DFT results

CuGaI₄ [I4̄], neutral Ga on the Cu site, periodic cell with 30 atoms
functional: PBE
theoretical widest gap near the Fermi level: 1.499 eV
theoretical gap between filled and empty levels: 1.499 eV